r²SCAN+rVV10 gives BN (P6₃/mmc) (layered hexagonal form, shear on (10-10) in [-12-10], remaining stress components zero) (remark: past the first instability in r2SCAN+rVV10) a d(B–N) of the most stretched bond at shear strain γ = 3.5% of 1.457 angstrom, a d(B–N) of the most stretched bond at shear strain γ = 7% of 1.471 angstrom, a d(B–N) of the most stretched bond at shear strain γ = 10.5% of 1.486 angstrom, a d(B–N) of the most stretched bond at shear strain γ = 14% of 1.502 angstrom, a d(B–N) of the most stretched bond at shear strain γ = 17.5% of 1.519 angstrom and a d(B–N) of the most stretched bond at shear strain γ = 21% of 1.537 angstrom.